Calculated properties

crystal  space group  case  method  remark  result
Os  P63/mmc  W migration by the vacancy mechanism, on Os's site, paired with a vacancy of Os  PBEsol on r²SCAN geometries  not checked against measurements  Em in the (001) plane 3.28 eV; Em (3D), upper bound 3.41 eV; energy of the highest solute–vacancy exchange transition state above the lowest-energy solute–vacancy pair 2.49 eV; solute–vacancy binding enthalpy at 0 K (positive when the pair is bound) 0.02 eV
h-BN-like ZnO with 33.3% Mg substitution on the cation sublattice, layers constrained to be planar  -  clamped to the wurtzite phase's (0001) plane at -1% biaxial strain, one quasi-random Zn32Mg16O48 cell  r²SCAN+rVV10  -  Zn effective coordination number 3.3; mean bond length of zinc atoms 1.895 Å; Mg effective coordination number 3.9; mean bond length of magnesium atoms 1.926 Å; O effective coordination number 3.5; mean bond length of oxygen atoms 1.905 Å
wz-Al0.67Sc0.33N with a cation-site B concentration of 16.7%  -  (0001) film at 0% biaxial strain, one quasi-random Al24Sc16B8N48 cell, single domain  r²SCAN+rVV10  not checked against measurements  e33 2.50 C m⁻²; e31 -0.65 C m⁻²; e15 -0.18 C m⁻²; e31,f -2.18 C m⁻²
amorphous oxide of Ga and Zn in the atomic ratio 5:1  -  H atom (neighbours Ga at 2.02 Å (which has 4 O); nearest O at 1.88 and 2.27 Å) with the most spin in its sphere at interstitial H (charge 0; as H on metal; nearest metals Ga at 2.0 Å, Ga at 2.4 Å, Ga at 2.9 Å, Ga at 3.0 Å and Ga at 3.0 Å)  HSE06 on r²SCAN geometries  a learned potential made the glass; this form is never the stable one in HSE06  integrated s spin density within the atom's PAW sphere 0.301 electrons
low-density amorphous InGaZnO4 (5.24 g/cm³)  -  O atom (bonded to 1 In and 2 Ga at 1.82 to 2.14 Å), defect-free, quenched sample 1  LAK on r²SCAN geometries  such values missed their lab check; a learned potential made the glass  C_Q (e²qQ/h) of ¹⁷O 4.79 MHz
AlN(10-10) with NH2 and H coadsorbed on all surface Al and N sites, respectively (one per site)  -  reaction N-H* + GaMe3 → N-GaMe2* + CH4 (first ligand exchange), 0.93 nm² cell  HSE06-D3(BJ)//r²SCAN+rVV10  -  calculated band gap of the thin slab before the reaction step (surface states included) 4.92 eV; highest occupied orbital energy E_HOMO of the unreacted slab (vacuum level at zero) -5.92 eV; slab LUMO energy relative to vacuum before the reaction step -1.00 eV; calculated thin-slab band gap with surface states for the activated complex 3.98 eV; calculated energy gap of the reacted thin slab including surface states once any gaseous product has left 4.90 eV; vacuum-referenced highest occupied level of the reacted slab once any volatile product has desorbed -6.02 eV
H interstitial in 1:3:2 (In:Ga:Zn) amorphous In-Ga-Zn oxide  -  168-atom sample no. 2  r²SCAN + transition-state theory  a learned potential made the glass; not checked against measurements  proton-to-deuteron diffusion coefficient ratio at 100 °C 1.7; proton-to-deuteron diffusion coefficient ratio at 200 °C 1.6; proton-to-deuteron diffusion coefficient ratio at 300 °C 1.6; proton-to-deuteron diffusion coefficient ratio at 400 °C 1.5
gas-phase oxidative addition Ir(hfac)(CO) + NH3 → IrH(hfac)(NH2)(CO)  -  hfac: hexafluoroacetylacetonate  ωB97M-V//ωB97X-D3(BJ)  this method missed its lab check on transition metals' reaction enthalpies; a species has a lower, rearranged form  enthalpy change from reactants to products at 298 K -137.8 kJ mol⁻¹; ΔG_rxn (100 °C, 1 bar) -78.9 kJ mol⁻¹; ΔG_rxn (200 °C, 1 bar) -63.0 kJ mol⁻¹; ΔG_rxn (300 °C, 1 bar) -47.3 kJ mol⁻¹; ΔG_rxn (400 °C, 1 bar) -31.8 kJ mol⁻¹
uncovered (0001) face of ruthenium  -  Mo atom (in Cl3Mo; bonded to 3 Cl, and to 3 Ru of the surface) of the adsorbed product of the step MoCl4* → MoCl3* + Cl* (earlier: MoCl5 dissociates at its bond to Cl), coverage 0.99 per nm²  PBEsol ΔSCF on r²SCAN+rVV10 geometries  its lab check passed, but had no case like this; its calibration, in a metal, may not carry over; the product may have lower forms; less sure for a transition metal in a compound  binding energy of the Mo 3d5/2 photoemission line (zero at the Fermi level, calibrated using one measured line) 228.18 eV
cubic Al (aluminum)  Fm-3m, cubic  hydrogen at an interstitial site  LAK + defect scattering theory  -  residual resistivity increase per at.% of defects, dilute limit 0.911 μΩ cm per at.%
gas-phase dissociation IrCp(cod) → Ir(cod) + Cp  -  cod: 1,5-cyclooctadiene  PBE0-D3(BJ)//ωB97X-D3(BJ)  not checked against measurements  bond dissociation energy at 0 K 4.93 eV
WO2I2 on Si-terminated tetragonal WSi2(112)  -  -  detailed balance with unit sticking on optB88-vdW//rev-vdW-DF2  the same calculation in rev-vdW-DF2 missed its lab check on binding energies; the surface itself rearranges; some starts fell apart, so it may be short-lived  log10 of the desorption rate constant in s⁻¹ at 200 °C -15.0; log10 of the desorption rate constant in s⁻¹ at 300 °C -9.2; log10 of the desorption rate constant in s⁻¹ at 400 °C -5.1
gaseous RuH4  -  name: ruthenium tetrahydride  r²SCAN-D4//ωB97X-D3(BJ)  not checked against measurements  vertical ionization energy 8.71 eV; AIE (cation rearranges) 8.16 eV; vertical first electron affinity 0.37 eV; adiabatic electron affinity Eea 0.88 eV; anion vertical detachment energy 1.94 eV
gaseous CH2I2  -  name: diiodomethane  ωB97M-V//ωB97X-D3(BJ)  -  vertical ionization energy 9.26 eV
polar o-phase (Pca21) ZrO2 (001) film with 6 layers of metal ions and vacuum on both sides  -  polar axis c, with 4 H2O taken up on each face and 1 × (H⁺ taken off on the positive face and H⁺ added on the negative face) per 27 Å² cell  r²SCAN+rVV10  not checked against measurements  cation interlayer distance d_1,2, counted from the positive polar face 2.536 Å; cation interlayer distance d_2,3, counted from the positive polar face 2.530 Å; cation interlayer distance d_3,4, counted from the positive polar face 2.537 Å; cation interlayer distance d_4,5, counted from the positive polar face 2.545 Å; cation interlayer distance d_5,6, counted from the positive polar face 2.522 Å
amorphous SiO2 surface with an OH density of 4.1 nm⁻²  -  reaction O-H* + RuO4 → O-RuO3(OH)* at a full inhibitor layer of butyl(dimethylamino)dimethylsilane (bound by SiMe2(nBu)(NMe2) + H* → SiC6H15* + C2H7N; 2.1 per nm²), 1.45 nm² cell  optB88-vdW//r²SCAN+rVV10  not checked against measurements; one patch of a glass that a learned potential made; the slab has a lower form  transition-state level, with the zero of energy at the separated reactants 0.89 eV; Ea from the adsorbed state 1.57 eV; TS energy on the inhibited surface relative to that on the uninhibited surface, each at its best site 0.36 eV; final-state energy with products adsorbed, relative to reactants at infinite separation 0.71 eV
the reaction Al(CH3CH(CH2)CH3)2I* → Al(CH3CH(CH2)CH3)I* + CH3CH(CH2)CH3* on Al/Sc-terminated Al3Sc(111)  -  -  optB88-vdW//rev-vdW-DF2  the same calculation in rev-vdW-DF2 missed its lab check; an adsorbate has partly split  energy barrier for the surface reaction from the adsorbed initial state 0.70 eV
cubic Si (silicon)  Fd-3m, cubic  Al interstitial at the 30° Shockley partial dislocation, Burgers vector 1/6⟨112⟩, line along ⟨110⟩, glide plane (111), core structure: glide set, with its core atoms paired along the line, one defect per 15.4 Å of line  HSE06 on r²SCAN geometries  not checked against measurements  ground-state charge of the core-segregated defect with EF at the middle of the band gap 1 e; most stable charge state in the bulk with the Fermi level at mid-gap 1 e; +1/0 charge-state transition energy at the dislocation core, referenced to the bulk valence band edge 0.92 eV; Fermi level above the bulk VBM at which the defect in the bulk changes between charge states +2 and +1 0.22 eV
NO adlayer on the Hf/N-terminated HfN(100) surface  -  1.03 nm² cell  r²SCAN+rVV10//rev-vdW-DF2  not checked against measurements; the surface itself rearranges; at best metastable in rev-vdW-DF2; a structure isn't fully relaxed; may be far too high, as forms that rebuild the surface were set aside  average adsorption energy per adsorbate at a coverage of 7.8 nm⁻² (negative if bound) -2.87 eV
cubic Mo (molybdenum)  Im-3m, cubic  W impurity on the (110) surface, unreconstructed, with the step along [1-11], on the vicinal (5 4 -1) surface with terraces 11.5 Å wide, one W per 8.1 Å of step, with W in place of a step-edge Mo atom  RPBE on rescaled PBEsol geometries  -  W site moment, m(W) 0.0 μB
graphite (0001)  -  one impact of a neutral 5 eV Ar atom, incident at 45° from the normal, on a line that passes 1.26 Å from C at the top and 0.43 Å from C at the top, slab at 0 K, at the moment of the greatest force on the projectile  r²SCAN+rVV10 on r²SCAN geometries  not checked against measurements; one trajectory, not a mean  PE vs. resting slab + distant projectile 1.58 eV
cubic Laves phase Al2Lu  -  r2SCAN structure  PBEsol + Boltzmann transport with a constant mean free path  the same calculation in r2SCAN missed its lab check  low-field ordinary Hall constant at 295 K (positive if hole-like) 2.59 ×10⁻¹⁰ m³/C
amorphous Al2O3 with 7.2 OH per nm²  -  surface Al atom (bonded to 5 O, and to N of the adsorbate; 1.9 Å below the adsorbate-free surface's top heavy atom) beside intact adsorbed 1,2,4-triazole, coverage 0.90 per nm²  HSE06 ΔSCF on r²SCAN+rVV10 geometries  one small patch, and a learned potential made the glass; the surface is metastable, as it has a lower form  Al 2p3/2 core-level shift with respect to the substrate line 0.51 eV
4H-silicon carbide  -  aluminum substituting for silicon neighboring oxygen at an interstitial site, 4H polytype, charge 0, spin 1/2, on the quasi-cubic site of Si, about Cs symmetry, nucleus: Si with 1 O at 1.67 Å and 3 C at 1.83 to 1.85 Å, 2.63 Å from the atom with the most spin  DFT-HSE06  the isotropic part lacks core polarization  A_iso(²⁹Si) -46.1 MHz; A_dip(²⁹Si) (A∥ = A_iso + 2A_dip) -3.75 MHz